Calculated properties

| Crystal | Symmetry | System | Functional | Remark | Result | lab value |
|---|---|---|---|---|---|---|
| MnP-type FeP | Pnma | - | DFT-PBEsol | - | density of states within about 0.4 eV of the Fermi level 0.454 states/eV per atom; largest spin moment on one atom 0.558 μB | ordered moment = 0.37 μB (for Fe, 4.2 K, Fe II site) |
| CrNi3 | P-6m2 | - | DFT-PBEsol | without LO-TO splitting | highest zone-center phonon 326 cm⁻¹ | - |
| CaNi2P2 | I4/mmm | (100) face, 5.8 Å thick | DFT-PBEsol | - | computed band gap 0.00 eV | - |
| Ge3Si3N8 | Cc | - | PBE0@PBE | - | computed widest gap near the Fermi level 5.442 eV; computed gap between filled and empty levels 5.442 eV | - |
| CuO | P4_2/mmc | neutral Cu vacancy, 32-atom supercell | PW91 | - | density of states within about 0.4 eV of the Fermi level 0.544 states/eV per atom | - |
| La3YO6 | P3m1 | (11-20) face, 7.7 Å thick | DFT-PBEsol | - | electron affinity 1.25 eV | - |
| 3R-AgNiO2 | R-3m | Ge substituting for Ni, 14.3% Ge | DFT-PBE | - | lattice constant a 2.975 Å; lattice constant c 18.56 Å; mean distance from the doped site to its 6 nearest neighbours 1.941 Å; change in volume per atom 1.330 % | - |
| MoMnCo2P2 | Pmn2_1 | - | DFT-PBEsol | - | density 8.050 g/cm³; mean distance to the nearest neighbour 2.259 Å; lattice constant a 3.540 Å; lattice constant b 5.793 Å; lattice constant c 6.652 Å; mean distance from Mo to its 13 nearest neighbours 2.652 Å | - |
| Pt2Sn3 | P6_3/mmc | Bi dopant on a Sn site (6-fold site), with 5.56% bismuth | DFT-PBEsol | - | lattice constant a 4.380 Å; lattice constant c 12.97 Å; mean distance from the doped site to its 6 nearest neighbours 2.939 Å; change in volume per atom 0.776 % | - |
| GeCrTe3 | R-3 | 2D slab, 1 layer thick | DFT-PBEsol | - | largest spin moment on one atom 3.092 μB | - |
| Co | Fm-3m | - | DFT-PBEsol | - | magnetic moment 1.61 μB per atom | saturation moment per atom = 1.7 μB (fcc, bulk phase value) |
| HfTa2O6 | P-3m1 | (11-20) face, 3.6 Å thick | DFT-PBEsol | - | computed band gap 0.00 eV | - |
| Sb4SeTe5 | C2/m | (010) face, 8.5 Å thick | PBE+D3(BJ) | - | computed smallest direct gap 0.729 eV | - |
| HfTiO4 | P2_1/m | - | DFT-PBEsol | - | mean distance from Hf to its 5 nearest neighbours 2.011 Å | - |
| C14 Mg2Y | - | (10-10) face, 10.4 Å thick | DFT-PBEsol | - | mean distance to the nearest neighbour 3.091 Å; distance between the film's outermost nuclei 8.965 Å; shortest distance between two atoms 2.891 Å | - |
| AgAl3 | - | (11-20)-oriented film, t ≈ 10 Å, outermost Ag atoms replaced with Hg | DFT-r2SCAN | - | computed band gap 0.00 eV | - |
| Ge5SiN8 | I-4 | - | PET-MAD-S 1.6 (machine-learned potential) | - | formation energy -0.31 eV per atom | - |
| chalcopyrite ZnSiAs2 | I-42d | neutral Li interstitial, relative to the pure elements, supercell of 32 atoms | DFT-PBE | doubtful: it includes the strain energy of another functional's geometry | formation energy 0.68 eV | - |
| Ag | Fm-3m | - | DFT-PBE | - | density of states within about 0.4 eV of the Fermi level 0.269 states/eV per atom; shear modulus (Hill average) 27.60 GPa; Young's modulus (Hill average) 75.04 GPa; elastic constant C11 105.3 GPa; elastic constant C12 80.87 GPa; elastic constant C44 47.17 GPa | shear modulus = 30.3 GPa (293 K, isotropic aggregate), Young's modulus = 75 GPa (293 K), C11 = 124 GPa (fcc, 298 K), C12 = 92 GPa (cubic, 298 K), C44 = 46 GPa (cubic, single crystal, 298 K) |
| YSc2Ga2N5 | R-3m | Cd dopant on a Ga site, sublattice concentration 1/6 | DFT-PBEsol | - | lattice constant a 3.215 Å; lattice constant c 37.85 Å; mean distance from the doped site to its 6 nearest neighbours 2.326 Å; change in volume per atom 2.221 % | - |
| rhombohedral CrCl3 | R-3 | 2D slab, number of layers: 2 | DFT-HSE06 | - | electron affinity 4.51 eV | - |
| orthorhombic AgF2 | - | 2D slab, number of layers: 2 | rev-vdW-DF2 | - | cleavage energy 0.53 J/m² | - |
| Ba2PCl | R-3m | (11-20) surface, 6.8 Å film | HSE06@PBE | - | computed band gap 1.23 eV | - |
| MgGe2Br6 | P-3m1 | Ga substituting for Ge, 1 in 8 | MACE-MPA-0 (machine-learned potential) | doubtful: it includes the strain energy of another functional's geometry | substitution energy -0.09 eV | - |